Simulation summary

| Compound | System | Theory | Remark | Nearest-neighbor distance of Fe [Å] |
|---|---|---|---|---|
| interstitial Fe solute atom in organically modified silicate glass (SiCOH) with two methyl groups to every three Si | in the +1 charge state, mean over the most stable site of each cell | r2SCAN meta-GGA | this method missed its lab check; the glass is a bond-switching model | 2.04 |